Calculated properties

rev-vdW-DF2 gives an ordered monolayer of the amine C18H39N (R-NH2 → RNH2*, R = octadecyl) on clean cobalt (0001) surface (1-molecule cell, 4.76 molecules/nm²) (remark: not checked against measurements; uncertain by about 0.2 μB) a change in the ferromagnetic slab's spin magnetic moment on monolayer formation of -0.3 μB per molecule.